DFT results

formula & symmetry & case & theory & remark & result & measured \\
\hline
smithsonite (CO$_3$Zn) & #167 & pressurized to 15 GPa & PBEsol & - & lowest zone-centre optic mode frequency (negative when imaginary) 143.1 cm^-1; average electronic part of the relative permittivity 3.564; long-wavelength refractive index n$_∞$ averaged over polarisation directions 1.888; birefringence n$_∥$ − n$_⊥$ relative to the optic axis -0.264 & CO3Zn (R-3c) at ambient pressure: refractive index 1.7; CO3Zn (smithsonite, R-3c) at ambient pressure: size of the birefringence 0.23 (at 589 nm) \\
Cr$_2$MoN$_4$Ti & #25 & - & PBEsol & - & calculated density 7.230 g/cm³; mean NN distance 2.054 angstrom; unit-cell parameter a 2.747 angstrom; b 5.336 angstrom; unit cell dimension c 4.761 angstrom; mean distance between the titanium site and the 6 closest atoms 2.094 angstrom & - \\
anti-Ruddlesden–Popper Ca4As2O & I4/mmm & +1% uniaxial strain along [001] & PBEsol & - & V/N 22 Å³/atom & - \\
AlMn$_2$Nb & #225 & under biaxial strain of -0.5% in the (001) plane & LDA & - & total magnetic moment per atom 0.5 μB per atom & - \\
Ta2Te3Se & - & sheet & r2SCAN & doubtful: it includes the strain energy of another functional's geometry & formation enthalpy -0.5 eV per atom & - \\
CO$_2$Ti$_2$ & #119 & - & HSE06 & - & calculated direct band gap 1.797 eV & - \\
KNb$_2$O$_6$Rb & #123 & +1.6% axial strain in the [001] direction & r2SCAN & - & V/N 13 Å³/atom & - \\
HfPtSe$_6$Sn & #156 & +1% axial strain in the [1$\bar{1}$00] direction & HSEsol & doubtful: the step to a band edge, which was taken from another method's bands, may not hold here & calculated direct band gap 1.325 eV & - \\